First-principles data

compound; system; functional; remark; result
amorphous In-Zn oxide (In:Zn = 1:2); "Zn atom (bonded to 4 O; to 5 O without the defect; 3.58 Å from the defect) at an O vacancy holding two H (charge 0; as two H on metals; the missing O was bonded to 2 In and 1 Zn; nearest metals Zn at 1.8 Å, In at 1.9 Å, In at 2.4 Å, In at 3.1 Å and Zn at 3.6 Å)"; r2SCAN; "such values missed their lab check; a learned potential made the glass"; "⁶⁷Zn quadrupole coupling C_Q (eQV_zz/h) -17.4 MHz; asymmetry ηQ of the quadrupole coupling tensor 0.31"
amorphous oxide of Ga and Zn in the atomic ratio 1:2; "Zn atom (neighbours O at 1.94, 2.03, 2.04 and 2.47 Å; H at 1.60 Å; nearest metal Zn at 2.92 Å; 1.6 Å from the defect) at interstitial H (charge -1; as H on metal; nearest metals Zn at 1.6 Å, Zn at 2.0 Å, Zn at 2.4 Å, Ga at 2.5 Å and Ga at 2.9 Å)"; LAK on r²SCAN geometries; "such values missed their lab check; a learned potential made the glass; usually not the lowest form at this charge; includes a lasting rearrangement of the glass"; "⁶⁷Zn quadrupole coupling C_Q (eQV_zz/h) 25.0 MHz; asymmetry ηQ of the quadrupole coupling tensor 0.73"
amorphous InGaZnO_x (In/Ga/Zn molar ratio 3/1/1); "Zn atom (bonded to 4 O; to 5 O without the defect; 2.07 Å from the defect) at an O vacancy with one H 3.9 Å away (charge +1; as H on metal; the missing O was bonded to 1 In and 3 Zn; the metals nearest to the vacant site are Zn at 2.0 Å, Zn at 2.1 Å, Zn at 2.4 Å, In at 2.5 Å and In at 3.0 Å)"; LAK on r²SCAN geometries; "such values missed their lab check; a learned potential made the glass"; ⁶⁷Zn quadrupole coupling C_Q (eQV_zz/h) -18.4 MHz
amorphous InGaZnO_x (In/Ga/Zn molar ratio 2/1/2); "Zn atom (bonded to 5 O; to 4 O without the defect; 2.68 Å from the defect) at interstitial H (charge -1; as a hydroxyl; nearest metals In at 2.7 Å, Zn at 2.7 Å, Zn at 2.7 Å, Ga at 2.9 Å and Zn at 3.0 Å)"; HSE06 on r²SCAN geometries; "such values missed their lab check; a learned potential made the glass; metals trap two of the electrons, and in HSE06 such forms are almost never as stable as charge +1; includes a lasting rearrangement of the glass"; ⁶⁷Zn quadrupole coupling C_Q (eQV_zz/h) 27.5 MHz
amorphous InGaZnO_x (In/Ga/Zn molar ratio 5/1/6); "Zn atom (bonded to 4 O; 3.90 Å from the defect) at an O vacancy with one H 3.3 Å away (charge -1; as H on metal; the missing O was bonded to 2 In and 2 Zn; the metals nearest to the vacant site are In at 1.6 Å, Zn at 1.8 Å, Zn at 2.0 Å, Zn at 2.3 Å and Zn at 3.6 Å)"; LAK on r²SCAN geometries; "such values missed their lab check; a learned potential made the glass; it may ionize in a larger cell; metals trap two of the electrons, and in HSE06 such forms are almost never as stable as charge +1"; ⁶⁷Zn quadrupole coupling C_Q (eQV_zz/h) -17.4 MHz
amorphous In-Zn oxide (In:Zn = 1:1); "Zn atom (neighbours O at 1.87, 1.95 and 2.12 Å; H at 1.71 Å; nearest metal In at 2.88 Å; 1.71 Å from the defect) at an O vacancy holding one H (charge +1; as H on metal; the missing O was bonded to 2 In and 2 Zn; nearest metals Zn at 1.9 Å, In at 2.1 Å, In at 2.2 Å, Zn at 2.3 Å and Zn at 3.0 Å)"; HSE06 on r²SCAN geometries; "such values missed their lab check; a learned potential made the glass"; "⁶⁷Zn quadrupole coupling C_Q (eQV_zz/h) -27.5 MHz; asymmetry ηQ of the quadrupole coupling tensor 0.56"
amorphous oxide of In and Zn in the atomic ratio 1:5; "Zn atom (neighbours O at 1.81, 1.90 and 1.94 Å; nearest metal Zn at 2.70 Å; 2.26 Å from the defect) at interstitial H (charge +1; as a hydroxyl; nearest metals Zn at 2.3 Å, Zn at 2.4 Å, Zn at 2.6 Å, Zn at 2.7 Å and Zn at 2.8 Å)"; HSE06 on r²SCAN geometries; "such values missed their lab check; a learned potential made the glass; includes a lasting rearrangement of the glass"; "⁶⁷Zn quadrupole coupling C_Q (eQV_zz/h) 57.3 MHz; asymmetry ηQ of the quadrupole coupling tensor 0.58"
amorphous InGaZnO_x (In/Ga/Zn molar ratio 4/1/1); "Zn atom (bonded to 4 O; 2.54 Å from the defect) at interstitial H (charge -1; as a hydroxyl; nearest metals In at 2.5 Å, In at 2.5 Å, Zn at 2.5 Å, In at 2.8 Å and In at 3.0 Å)"; LAK on r²SCAN geometries; "such values missed their lab check; a learned potential made the glass; metals trap two of the electrons, and in HSE06 such forms are almost never as stable as charge +1; includes a lasting rearrangement of the glass"; ⁶⁷Zn quadrupole coupling C_Q (eQV_zz/h) -22.1 MHz
amorphous oxide of Ga and Zn in the atomic ratio 1:5; "Zn atom (bonded to 5 O; 3.24 Å from the defect) at interstitial H (charge -1; as a hydroxyl; nearest metals Zn at 2.4 Å, Zn at 2.6 Å, Zn at 2.7 Å, Zn at 2.7 Å and Zn at 2.7 Å)"; LAK on r²SCAN geometries; "such values missed their lab check; a learned potential made the glass; metals trap two of the electrons, and in HSE06 such forms are almost never as stable as charge +1; includes a lasting rearrangement of the glass"; ⁶⁷Zn quadrupole coupling C_Q (eQV_zz/h) -21.9 MHz
amorphous In-Zn oxide (In:Zn = 1:3); "Zn atom (bonded to 4 O; 3.93 Å from the defect) at an O vacancy holding two H (charge +2; as one H on metal and a hydroxyl; the missing O was bonded to 1 In and 3 Zn; nearest metals In at 1.9 Å, Zn at 2.2 Å, Zn at 2.2 Å, Zn at 2.3 Å and In at 3.3 Å)"; LAK on r²SCAN geometries; "such values missed their lab check; a learned potential made the glass"; ⁶⁷Zn quadrupole coupling C_Q (eQV_zz/h) 16.5 MHz
amorphous oxide of In and Zn in the atomic ratio 2:1; "Zn atom (bonded to 4 O; 3.72 Å from the defect) at interstitial H (charge -1; as H on metal; nearest metals Zn at 2.0 Å, In at 2.0 Å, Zn at 2.0 Å, Zn at 2.3 Å and Zn at 3.1 Å)"; LAK on r²SCAN geometries; "such values missed their lab check; a learned potential made the glass; it may ionize in a larger cell; usually not the lowest form at this charge"; ⁶⁷Zn quadrupole coupling C_Q (eQV_zz/h) 21.1 MHz
amorphous InGaZnO_x (In/Ga/Zn molar ratio 2/1/3); "Zn atom (bonded to 4 O; 3.25 Å from the defect) at an O vacancy (charge +2; the missing O was bonded to 3 In and 1 Zn; nearest metals In at 2.2 Å, Zn at 2.4 Å, In at 2.4 Å, In at 2.5 Å and Zn at 2.8 Å)"; HSE06 on r²SCAN geometries; "such values missed their lab check; a learned potential made the glass; the sign means little, as η is near 1"; ⁶⁷Zn quadrupole coupling C_Q (eQV_zz/h) -27.8 MHz
amorphous InGaZnO_x (In/Ga/Zn molar ratio 1/2/1); "Zn atom (bonded to 4 O; 3.78 Å from the defect) at an O vacancy holding one H (charge +1; as H on metal; the missing O was bonded to 2 In, 1 Ga and 1 Zn; nearest metals Zn at 2.0 Å, In at 2.2 Å, In at 2.3 Å, Ga at 2.5 Å and In at 3.3 Å)"; r2SCAN; "such values missed their lab check; a learned potential made the glass"; "⁶⁷Zn quadrupole coupling C_Q (eQV_zz/h) 15.3 MHz; asymmetry ηQ of the quadrupole coupling tensor 0.88"
amorphous InGaZnO_x (In/Ga/Zn molar ratio 1/3/6); "Zn atom (bonded to 4 O; 3.47 Å from the defect) at interstitial H (charge -1; as a hydroxyl; nearest metals Ga at 2.5 Å, Zn at 2.7 Å, Ga at 2.8 Å, Zn at 2.9 Å and In at 2.9 Å)"; LAK on r²SCAN geometries; "such values missed their lab check; a learned potential made the glass; metals trap two of the electrons, and in HSE06 such forms are almost never as stable as charge +1; includes a lasting rearrangement of the glass"; ⁶⁷Zn quadrupole coupling C_Q (eQV_zz/h) 19.0 MHz
amorphous InGaZnO_x (In/Ga/Zn molar ratio 1/3/2); Zn atom (bonded to 4 O at 1.98 to 2.18 Å), quenched sample no. 8, free of defects; HSE06 on r²SCAN geometries; "such values missed their lab check; a learned potential made the glass"; ⁶⁷Zn quadrupole coupling C_Q (eQV_zz/h) -14.7 MHz
amorphous InGaZnO_x (In/Ga/Zn molar ratio 3/2/1); Zn atom (bonded to 5 O at 1.96 to 2.20 Å), quenched sample no. 6, free of defects; r2SCAN; "such values missed their lab check; a learned potential made the glass"; "⁶⁷Zn quadrupole coupling C_Q (eQV_zz/h) 30.2 MHz; asymmetry ηQ of the quadrupole coupling tensor 0.78"
amorphous Ga-Zn oxide (Ga:Zn = 2:1); "Zn atom (bonded to 4 O; 2.38 Å from the defect) at an O vacancy (charge 0; the missing O was bonded to 2 Ga and 1 Zn; nearest metals Ga at 1.4 Å, Ga at 1.6 Å, Zn at 2.4 Å, Ga at 3.1 Å and Ga at 3.3 Å)"; r2SCAN; "such values missed their lab check; a learned potential made the glass"; "⁶⁷Zn quadrupole coupling C_Q (eQV_zz/h) -26.0 MHz; asymmetry ηQ of the quadrupole coupling tensor 0.16"
amorphous InGaZnO_x (In/Ga/Zn molar ratio 1/1/4); "Zn atom (bonded to 4 O; 3.91 Å from the defect) at interstitial H (charge -1; as a hydroxyl; nearest metals Zn at 2.4 Å, Ga at 2.6 Å, Zn at 2.6 Å, Ga at 2.7 Å and Zn at 2.8 Å)"; r2SCAN; "such values missed their lab check; a learned potential made the glass; the structure isn't a minimum in HSE06; it may ionize in a larger cell; metals trap two of the electrons, and in HSE06 such forms are almost never as stable as charge +1; includes a lasting rearrangement of the glass"; "⁶⁷Zn quadrupole coupling C_Q (eQV_zz/h) 34.4 MHz; asymmetry ηQ of the quadrupole coupling tensor 0.74"
amorphous InGaZnO_x (In/Ga/Zn molar ratio 2/3/1); "Zn atom (bonded to 4 O; 3.91 Å from the defect) at an O vacancy (charge +2; the missing O was bonded to 2 Ga and 1 Zn; nearest metals Ga at 1.7 Å, Ga at 2.3 Å, Zn at 2.5 Å, Ga at 3.4 Å and Zn at 3.7 Å)"; LAK on r²SCAN geometries; "such values missed their lab check; a learned potential made the glass; includes a lasting rearrangement of the glass"; ⁶⁷Zn quadrupole coupling C_Q (eQV_zz/h) 26.9 MHz
amorphous Ga-Zn oxide (Ga:Zn = 1:1); "Zn atom (bonded to 3 O and 1 H; to 4 O without the defect; 1.73 Å from the defect) at an O vacancy holding one H (charge +1; as H on metal; the missing O was bonded to 2 Ga and 1 Zn; nearest metals Ga at 1.6 Å, Ga at 2.0 Å, Zn at 2.5 Å, Zn at 3.1 Å and Zn at 3.3 Å)"; r2SCAN; "such values missed their lab check; a learned potential made the glass"; "⁶⁷Zn quadrupole coupling C_Q (eQV_zz/h) -20.4 MHz; asymmetry ηQ of the quadrupole coupling tensor 0.89"
underdense amorphous InGaZnO4 of density 5.53 g/cm³; "Zn atom (bonded to 4 O; 2.33 Å from the defect) at interstitial H (charge +1; as a hydroxyl; nearest metals Ga at 2.3 Å, Zn at 2.3 Å, Zn at 2.7 Å, Ga at 2.8 Å and In at 3.0 Å)"; r2SCAN; "such values missed their lab check; a learned potential made the glass"; "⁶⁷Zn quadrupole coupling C_Q (eQV_zz/h) 16.1 MHz; asymmetry ηQ of the quadrupole coupling tensor 0.71"